NbRuSr$_2$O$_6$ [P4/mmm], +2% uniaxial strain along [110]
functional: PW91
mean density of states in a window of roughly ±0.2 eV centred on E$_F$: 0.240 states/eV per atom
spin polarization near E$_F$: -49.55 %
highest spin moment of any atom: 0.885 μ_B

RuO2 [P42/mnm], -1% uniaxial strain along [001]
functional: optB88-vdW
mean density of states in a window of roughly ±0.2 eV centred on E$_F$: 0.561 states/eV per atom
E$_{strain}$: 1.493 meV per atom
applied uniaxial stress (σ > 0 for tension): -3.831 GPa

PbMg$_4$P$_2$Sb$_2$ [P4/mmm], on the lattice of Mg4PbP2As2
functional: r²SCAN+D3(BJ)
mean density of states in a window of roughly ±0.2 eV centred on E$_F$: 0.519 states/eV per atom

Sn$_3$In$_2$Ag$_2$Au$_3$ [Pm]
functional: DFT-PBEsol
mean density of states in a window of roughly ±0.2 eV centred on E$_F$: 0.383 states/eV per atom

NbZr$_2$Hf$_2$N$_5$ [R3m], -3% biaxial strain in the (0001) plane
functional: DFT-PBE
mean density of states in a window of roughly ±0.2 eV centred on E$_F$: 0.317 states/eV per atom
E$_{strain}$: 30.20 meV per atom
mean biaxial stress (tension positive): -13.79 GPa

NiCoSi$_4$ [P4/mmm]
functional: DFT (LDA)
mean density of states in a window of roughly ±0.2 eV centred on E$_F$: 0.174 states/eV per atom

ordered Ta$_{0.5}$Nb$_{0.5}$ZrSi$_2$ [Pmmm]
functional: DFT-PBE
mean density of states in a window of roughly ±0.2 eV centred on E$_F$: 0.529 states/eV per atom

Sn5Ge2Si3 [R3m], +3% uniaxial strain along [0001], other dimensions held
functional: PBEsol+SOC
mean density of states in a window of roughly ±0.2 eV centred on E$_F$: 0.123 states/eV per atom

ZnCo$_6$GeC$_2$ [P4/mmm], -0.8% biaxial strain in the (001) plane
functional: DFT-PBEsol
mean density of states in a window of roughly ±0.2 eV centred on E$_F$: 0.585 states/eV per atom

Zr2TiPdSi4 [Pm], +4.5% uniaxial strain along [001], other dimensions held
functional: optB86b-vdW
mean density of states in a window of roughly ±0.2 eV centred on E$_F$: 0.431 states/eV per atom

CdHfBi2 [R-3m]
functional: DFT (LDA)
mean density of states in a window of roughly ±0.2 eV centred on E$_F$: 0.404 states/eV per atom
average Fermi velocity: 7.075 10⁵ m/s

MgAl2CGe [P3m1], at 1.5 GPa
functional: SCAN
mean density of states in a window of roughly ±0.2 eV centred on E$_F$: 0.135 states/eV per atom

B$_2$NSb [P$\bar{4}$m2]
functional: DFT-PBE
mean density of states in a window of roughly ±0.2 eV centred on E$_F$: 0.362 states/eV per atom
average Fermi velocity: 6.364 10⁵ m/s

In2AsN [P-4m2], -1% biaxial strain in the (001) plane
functional: PBE+D3(BJ)
remark: doubtful
mean density of states in a window of roughly ±0.2 eV centred on E$_F$: 0.151 states/eV per atom

Se (selenium) [C2/m], at 6 GPa
functional: DFT-r2SCAN
remark: doubtful: the k-mesh, or the interpolation on it, may be too coarse
mean density of states in a window of roughly ±0.2 eV centred on E$_F$: 0.082 states/eV per atom

simple cubic antimony, at 2 GPa
functional: DFT-PBEsol
mean density of states in a window of roughly ±0.2 eV centred on E$_F$: 0.463 states/eV per atom
average Fermi velocity: 16.38 10⁵ m/s

Cu [Fm-3m]
functional: PBE+SOC
mean density of states in a window of roughly ±0.2 eV centred on E$_F$: 0.311 states/eV per atom
average Fermi velocity: 10.79 10⁵ m/s

ω-titanium, at 3 GPa
functional: PW91
mean density of states in a window of roughly ±0.2 eV centred on E$_F$: 0.980 states/eV per atom

L12 Ni$_3$Ge, at 4 GPa
functional: DFT-PBE
remark: doubtful
mean density of states in a window of roughly ±0.2 eV centred on E$_F$: 0.471 states/eV per atom

Al$_2$Zn [P$\bar{3}$m1], -3% biaxial strain in the (0001) plane
functional: DFT-PBE
mean density of states in a window of roughly ±0.2 eV centred on E$_F$: 0.358 states/eV per atom
average Fermi velocity: 12.44 10⁵ m/s
E$_{strain}$: 18.37 meV per atom
mean biaxial stress (tension positive): -5.593 GPa

VMoN$_2$ [P$\bar{6}$m2]
functional: DFT (LDA)
mean density of states in a window of roughly ±0.2 eV centred on E$_F$: 0.409 states/eV per atom
average Fermi velocity: 3.615 10⁵ m/s

AlHf$_2$Be$_2$Sb [P$\bar{6}$m2], +1.6% biaxial strain in the (0001) plane
functional: DFT (LDA)
mean density of states in a window of roughly ±0.2 eV centred on E$_F$: 0.202 states/eV per atom
E$_{strain}$: 5.651 meV per atom
mean biaxial stress (tension positive): 3.590 GPa

Zr$_2$N [P4$_2$/mnm]
functional: DFT-r2SCAN
mean density of states in a window of roughly ±0.2 eV centred on E$_F$: 0.446 states/eV per atom

CrB-type calcium monosilicide
functional: DFT (LDA)
mean density of states in a window of roughly ±0.2 eV centred on E$_F$: 0.467 states/eV per atom
average Fermi velocity: 3.727 10⁵ m/s

Ti$_2$NF$_2$Cl [Pmmm], -2% uniaxial strain along [010]
functional: DFT-PBEsol
mean density of states in a window of roughly ±0.2 eV centred on E$_F$: 0.435 states/eV per atom
applied uniaxial stress (σ > 0 for tension): -8.439 GPa

Pd$_6$PtFe [P4/mmm]
functional: DFT-PBEsol
mean density of states in a window of roughly ±0.2 eV centred on E$_F$: 1.153 states/eV per atom
spin polarization near E$_F$: -22.51 %
highest spin moment of any atom: 3.246 μ_B

ordered Si$_{0.5}$Sn$_{0.5}$ [Pm$\bar{3}$m]
functional: DFT-PBE
remark: doubtful
mean density of states in a window of roughly ±0.2 eV centred on E$_F$: 0.550 states/eV per atom

B2 ZnAu, at 15 GPa
functional: DFT-PBE
mean density of states in a window of roughly ±0.2 eV centred on E$_F$: 0.220 states/eV per atom
average Fermi velocity: 15.46 10⁵ m/s

TiRuNiPt [P4mm]
functional: WC
mean density of states in a window of roughly ±0.2 eV centred on E$_F$: 1.069 states/eV per atom
average Fermi velocity: 2.136 10⁵ m/s

Mn5Cu3 [I4/mmm]
functional: rSCAN
remark: not the ground state
mean density of states in a window of roughly ±0.2 eV centred on E$_F$: 0.587 states/eV per atom
spin polarization near E$_F$: -33.77 %
highest spin moment of any atom: 3.506 μ_B

WZrS$_4$ [P$\bar{6}$m2], +1% biaxial strain in the (0001) plane
functional: DFT-PBEsol
remark: doubtful: the average over energy may be far from the value at the Fermi level itself, and can even change the other way
mean density of states in a window of roughly ±0.2 eV centred on E$_F$: 0.195 states/eV per atom

LaScIn6 [P4/mmm], +2.4% biaxial strain in the (001) plane
functional: DFT-PBEsol
remark: doubtful
mean density of states in a window of roughly ±0.2 eV centred on E$_F$: 0.514 states/eV per atom
E$_{strain}$: 9.660 meV per atom